Computed values

gaseous Zr(vinyl)(OMe)3 was studied in PBE0-D3(BJ), where its permanent electric dipole moment equals 2.04 D, its E_HOMO equals -7.00 eV, its calculated HOMO/LUMO gap, ΔEH-L equals 6.50 eV, its zero-point vibrational energy equals 432.9 kJ mol⁻¹, its standard-state entropy at 298 K equals 532 J/(mol K) and its calculated harmonic wavenumber of the strongest IR absorption band equals 1208 cm^-1. Lu- and Ta-codoped o-ZrO₂ (Pca2₁), Lu at 12.5% and Ta at 12.5% of the cation sublattice (stress-free, one Zr₂₄Lu₄Ta₄O₆₄ SQS, homogeneous ferroelectric reversal, oxygen shifting across the cation planes via the Pbcm phase) was studied in r²SCAN+rVV10 (remark: this method missed its lab check; real films switch at far lower fields), where its forward intrinsic coercive field (maximum-slope estimate from the switching path) equals 14.7 MV/cm and its intrinsic Ec from the steepest slope of the path (backward) equals 15.2 MV/cm. Within HSE06 + Boltzmann transport with a constant mean free path, AgAuCl₆Cs₂ (Fm-3m, no. 225) (relaxed using the r2SCAN functional) (remark: the same calculation in r2SCAN missed its lab check; without dispersion, so weakly bound layers or chains may lie too far apart; the mean Hall coefficient's sign depends on the scattering that is assumed) is found to have a 295 K ordinary Hall coeff. (low field, − for electrons, + for holes) of -5.63 ×10⁻¹⁰ m³/C. Within ωB97M-V//ωB97X-D3(BJ), gaseous SiHI2 (name: diiodosilyl radical) is found to have a Si 3p character of the vertically ionized orbital of 42 %, an I 5p character of the vertically ionized orbital of 36 %, a Si 3s character of the vertically ionized orbital of 14 %, a H 1s character of the vertically ionized orbital of 4 % and a hole-orbital RMS radius (vertical ionisation) of 2.1 Å. Within DFT (r2SCAN), a Ga atom (with a share of the trapped electrons; neighbours O at 1.86, 1.88 and 1.91 Å; nearest metal Ga at 2.43 Å; 3.22 Å from the defect) at an O vacancy holding one H (charge -1; as H on metal; the missing O was bonded to 3 Ga; nearest metals Ga at 1.9 Å, Ga at 2.0 Å, Ga at 2.6 Å, Ga at 3.2 Å and Ga at 3.4 Å) in indium gallium oxide (amorphous, 1 In per 5 Ga) (remark: a learned potential made the glass; metals trap two of the electrons, and in HSE06 such forms are almost never as stable as charge +1) is found to have a sphere-projected s population difference for the same atom (defective minus defect-free) of 0.11. Within HSE06 on r²SCAN geometries, an O vacancy (charge +1; the missing O was bonded to 2 In and 1 Ga; nearest metals In at 1.5 Å, Ga at 2.6 Å, In at 2.7 Å, Zn at 3.2 Å and In at 4.7 Å) in amorphous In-Ga-Zn oxide (In:Ga:Zn = 4:1:1) (remark: not checked against measurements; a learned potential made the glass; this form is never the stable one in HSE06) is found to have a root-mean-square width of the entire electron spin resonance spectrum arising from indium, gallium and hydrogen hyperfine interactions of 662.0 mT, an overall ESR hyperfine broadening from In, Ga and H nuclei (standard deviation σ, single dominant nucleus excluded) of 8.6 mT and a normalized participation ratio of the spin density (~170-atom cell) of 0.019. Within ωB97M-V//ωB97X-D3(BJ), the gas-phase dissociative ionization e⁻ + SiMe(OEt)2 → Si(OEt)2⁺ + CH3 + 2 e⁻ (remark: not checked against measurements) is found to have a 0 K thermochemical threshold energy of 9.94 eV. Within transition-state theory on r²SCAN on r²SCAN+rVV10 geometries, one N2 molecule in a-SiO₂ after densification (remark: not checked against measurements; the glass is a bond-switching model; uncertain by an order of magnitude or more; a real film may be far more permeable) is found to have a dilute-gas permeability at 25 °C (log10 of the value in mol/(m s Pa), median of 5 cells) of -56.3, a dilute-gas permeability at 200 °C (log10 of the value in mol/(m s Pa), median of 5 cells) of -41.2, a dilute-gas permeability at 400 °C (log10 of the value in mol/(m s Pa), median of 5 cells) of -33.5 and a dilute-gas permeability at 900 °C (log10 of the value in mol/(m s Pa), median of 5 cells) of -25.7. Within HISS, an O dangling bond (backed by one Si) with added H near the interface of SiO2 on Si0.75Ge0.25(110) strained to Si (in the amorphous SiO₂, 5.8 Å away from interface 1) (remark: one site in one model; a lower structure may be missing; the same calculation in HSE06 missed its lab check) is found to have a final-minus-initial energy of the passivation reaction, exchanging atoms with molecular H₂, at EF = Ev + Eg/2 of Si₀.₇₅Ge₀.₂₅ of -2.21 eV. Within ωB97M-V//r²SCAN+rVV10, the reaction BuSH → SBu* + H* (by S-H scission; BuSH = butanethiol) on amorphous WO₃ with 4.1 OH/nm² (model of the native oxide on W) (simulation cell cross-section 1.46 nm²) (remark: not checked against measurements; one patch of a glass that a learned potential made) is found to have an energy change of reaction from isolated reactants to adsorbed products of -0.31 eV. the reaction SiCl2CH3* → CH3* + SiCl2* on Ru(0001) was studied in RPBE//rev-vdW-DF2 (remark: not checked against measurements), where its ΔE_rxn (species adsorbed separately) equals 0.03 eV. An O atom (bonded to 2 In and 2 Zn at 1.98 to 2.16 Å) in indium zinc oxide (amorphous, 1 In per 1 Zn) (quenched structure 2, no defects) was studied in DFT (r2SCAN) (remark: such values missed their lab check; a learned potential made the glass), where its C_Q(¹⁷O) equals 1.70 MHz and its electric-field-gradient (EFG) asymmetry η equals 0.60. Within HSE06 (partly with r²SCAN force constants) + T-matrix and Boltzmann transport, Mn on C's site in C (Fd-3m) (charge -1, no free-carrier scattering) (remark: the same calculation in r2SCAN missed its lab check on dopants that give free carriers; from a small supercell, whose images affect the defect strongly) is found to have a n_defect for a 10% reduction in κL at 300 K of 1.3e+18 cm⁻³ and a n_defect for a 50% reduction in κL at 300 K of 2.1e+19 cm⁻³. interstitial F at the coincidence interface of C54 TiSi2(001) with Ta-terminated WC-type TaN(0001) (area per solute 1.38 nm², commensurate at 7:19 surface cells, twist angle of 4.2°, in-plane strains of -1.2% and -1.8% in TaN, lattice axes labelled a < b < c) was studied in RPBE (remark: the same calculation in r2SCAN missed its lab check; an idealized interface, with no sites tried inside the TaN; the conductor would break within itself first), where its Rice-Wang change in work of separation per solute atom, solute on the TiSi₂ fracture surface (negative if embrittling) equals -2.20 eV. the gas-phase reaction Ta(OEt)5 → Ta(OEt)4 + OEt was studied in a collision-limit estimate on ωB97M-V//PBE0-D3(BJ) (remark: not checked against measurements), where its upper limit of log10 k∞ (k∞ in s⁻¹) at 200 °C equals -25.9, its upper limit of log10 k∞ (k∞ in s⁻¹) at 300 °C equals -17.6 and its upper limit of log10 k∞ (k∞ in s⁻¹) at 400 °C equals -11.8. Within DFT (r2SCAN), an O atom (bonded to 1 Ga and 2 Zn; 3.09 Å from the defect) at interstitial H (charge -1; as H on metal; nearest metals Zn at 1.6 Å, In at 1.9 Å, In at 3.0 Å, Zn at 3.3 Å and Zn at 3.3 Å) in amorphous InGaZnO_x (In/Ga/Zn molar ratio 2/2/1) (remark: not checked against measurements; a learned potential made the glass; usually not the lowest form at this charge; includes a lasting rearrangement of the glass; without the cell's charged background, about 0.2 eV higher per unit of positive charge; with the core hole its sign may differ) is found to have a ΔEB(O 1s, initial state) with respect to the pristine-film O average of -0.25 eV and an O 1s BE shift (initial state only, same atom, defective minus pristine) of -0.07 eV. a single Mg impurity in carbon-doped silicon oxide (SiCOH) with 25% CH₂ bridging (net charge 0, mean of the cells) was studied in DFT (r2SCAN) (remark: the glass is a bond-switching model; charge or spin leaves the guest in some cells), where its Bader charge on the magnesium (Mg) atom at the migration transition state equals 1.69 e, its net spin moment at the transition state of migration equals 0 μB, its distance between Mg and the closest neighboring atom in the activated state of migration equals 1.68 Å and its deformation energy of the glass at the diffusion transition state equals 6.12 eV. the gas-phase reaction Bi(OtBu)3 → Bi(OtBu)2 + OtBu was studied in PBE0-D3(BJ) (remark: not checked against measurements), where its bond dissociation enthalpy at 298 K equals 260.9 kJ mol⁻¹ and its entropy of reaction, ΔS_rxn (T = 298 K, P = 1 bar) equals 202 J/(mol K). Ir_4 cluster supported on a WS₂ monolayer (most favorable adsorption geometry found, cluster unreacted with the surface) was studied in DFT-PBEsol (remark: the same calculation in r2SCAN+rVV10 missed its lab check), where its average adatom–adatom binding energy per atom of the cluster, isolated-adatom reference (positive = attractive) equals 1.39 eV, its E_(N−1) + E1 − EN (adsorbed clusters and isolated adatom) equals 2.33 eV, its per-atom energy with the bulk metal as zero equals 3.24 eV and its per-atom atomization energy of the supported cluster, to free atoms and the bare surface equals 5.13 eV. Within DFT-PBEsol, a substitutional aluminum impurity at the gallium site (Al_Ga) in β-gallium oxide (Ga(tet) site, q = 0) is found to have an on-site IFC of Al (softest axis) of 21.2 eV/Å², an on-site IFC of Al (intermediate axis) of 25.4 eV/Å² and a largest eigenvalue of the on-site force-constant matrix of Al of 27.9 eV/Å². HNEt2 adsorbed on bare TiN(100) (coverage 0.86 per nm², intact) was studied in r²SCAN+rVV10, where its shortest adsorbate–surface N–Ti distance equals 2.35 Å, its largest Δr(C–N) upon adsorption equals 0.024 Å and its largest Δr(C–H) upon adsorption equals -0.013 Å. The reaction Ni(hfac)* + F* → Ni vacancy + NiF(hfac)(g) at a top Ni atom (originally bonded to 5 F) on NiF₂(110) (1.20 nm^2 surface supercell) was studied in HSE06-D3(BJ)//r²SCAN+rVV10 (remark: not checked against measurements), where its E_des of the etch product equals 4.96 eV. Within hybrid DFT (HSE06), an O vacancy near the amorphous-Al₂O₃/bixbyite-In₂O₃(001) interface (2.4 Å into the bixbyite In2O3 from interface 1, total charge 0, reaction: the O vacancy + H2 → 2 H on its cations) (remark: one path at one site in one model; the products have a lower arrangement; not checked against measurements) is found to have a formation energy of the final state from the neutral site and gas-phase H₂ of 0.56 eV. Within ωB97M-V/SMD//B3LYP-D4, the aqueous cleavage of the Si-O bond of Si(CH2Cl)(OH)2-OSiH3 (a cluster model of a low-k film or a silane's monolayer) by HF (associative pathway, 3 additional explicit waters, etchant concentration 1 mol/L) (remark: this method missed its lab check) is found to have a ΔE‡_elec(gas) contribution to ΔG‡ (25 °C) of 34.4 kJ mol⁻¹, a solvation contribution to the Gibbs free energy of activation (implicit solvent, 25 °C) of -40.9 kJ mol⁻¹, a zero-point energy contribution to the Gibbs free energy of activation at 25 °C of 6.4 kJ mol⁻¹, a thermal enthalpy term ΔH‡_therm of the Gibbs energy of activation at 25 °C of -3.0 kJ mol⁻¹ and an entropy correction (-TΔS) to the Gibbs activation energy at 25 °C of 57.7 kJ mol⁻¹. Within DFT (r2SCAN), the (110) surface of BaF2 (Fm-3m) (fluorite-type structure, 15.3 Å slab, with a stepped cut in a cell of 4.38 × 12.39 Å, for the Ba atom 2.14 Å below the outermost atom) is found to have a q_Bader of 1.72 e and a minimum Ba-F distance of 2.594 Å. Within ωB97M-V//ωB97X-D3(BJ), the gas-phase dissociative ionization e⁻ + Co(iPr-amd) → Co⁺ + iPr-amd + 2 e⁻ (iPr-amd: N,N'-diisopropylacetamidinato) (remark: not checked against measurements) is found to have a 0 K thermochemical threshold energy of 10.52 eV. Within transition-state theory on r²SCAN+rVV10, the reaction N-H* + Ru(EtCp)(NC4H4) → N-Ru(EtCp)* + pyrrole (Ru(EtCp)(NC4H4) = (ethylcyclopentadienyl)(pyrrolyl)ruthenium) at a full inhibitor layer of acetic acid (bound by AcOH + NH2* → C2H3O2* + NH3; 4.3 per nm²), less one molecule per cell, on amorphous Si₃N₄ with surface densities of 4.3 NH₂ and 4.3 NH per nm² (1.16 nm² slab cell, gas phase at 10 Pa) (remark: not checked against measurements; its edge-sharing tetrahedra may be unusually reactive; one patch of a glass that a learned potential made; the slab has a lower form; with estimated vibrations) is found to have a log10 of the rate coefficient for desorption of the gaseous product in s⁻¹ at 250 °C of 8.9 and a log10 of the reactive uptake coefficient at 250 °C of -19.9. Within r²SCAN-D4//PBE0-D3(BJ), the gas-phase reaction SeMe2 + H2O → SeMe(OH) + CH4 (remark: not checked against measurements; the barrier from the reactants' complex may be much higher) is found to have a ΔH‡ (298 K), one step, relative to separated reactants of 315.8 kJ mol⁻¹. Within PBE0-D3(BJ), gaseous HfCl3(NHEt) is found to have a d_min(Hf-Cl), central atom to ligand of 2.320 Å, a largest Hf-Cl separation between central Hf and a ligand Cl of 2.331 Å, a coordination bond length Hf-N, central atom to ligand of 1.971 Å, a partial charge on the central Hf from IAO population analysis of 1.28 e and a QTAIM atomic charge q(Hf) at the central atom of 2.43 e. Within hybrid DFT (HSE06), an O vacancy in amorphous In-Zn oxide (In:Zn = 5:1) (174-atom sample no. 3, Fermi level at the conduction band minimum, against ½O2) (remark: a learned potential made the glass; not checked against measurements; corrected for the glass's own relaxation) is found to have a lowest defect formation energy over all sites, charge state +2 of 0.89 eV and a lowest defect formation energy over all sites, charge state 0 of 2.17 eV. Within PBEsol on HSE06 geometries, the phosphorus self-interstitial (Pᵢ) in zinc blende indium phosphide (F-43m, no. 216) (charge 0, spin 1/2, about Cs symmetry, nucleus: P with 4 In at 2.55 to 2.58 Å, 3.4 Å from the atom with the most spin, mean of 2 alike) (remark: the isotropic part lacks core polarization; in a test radical the isotropic part was over 25% off the all-electron value) is found to have a ³¹P isotropic hyperfine interaction a_iso of 89.9 MHz and a b(³¹P) (A∥ = a + 2b) of 6.88 MHz. Within RPBE on r²SCAN geometries, Al substituted at the Ta position in non-crystalline Ta₃₆Si₁₄N₅₀ (unweighted average over sites) (remark: not checked against measurements; a learned potential made the glass; some hops don't start from their lowest state; only 1 site gave a value; sites were chosen for an easy hop of the host's atom) is found to have an impurity–vacancy binding energy with a neighboring V_Ta (positive values mean attraction) of -0.34 eV, an energy barrier for hopping into an adjacent Ta vacancy of 0.20 eV and an activation energy offset from tantalum self-diffusion by vacancy hopping (migration energy difference minus vacancy binding energy) of -0.47 eV.